First-principles data

At the r²SCAN molecular dynamics level, the Si primary knock-on atom (PKA) in SiO2 (low-quartz structure, supercell of 180 atoms at 0 K, struck atom bound to 4 O and launched with 35.7 eV along [0.27 -1 0.73 -0.64], 49° from the vector to a bonded atom, O at forward distance 3.3 Å and lateral offset 1.2 Å, one simulation) shows a time of the highest potential energy of 56.2 fs, a distance of the struck atom from its site (at the highest potential energy) of 3.71 Å, a closest O-O approach in the cell of 2.17 Å, a closest O-Si approach in the cell of 1.34 Å and a closest Si-Si approach in the cell of 2.17 Å.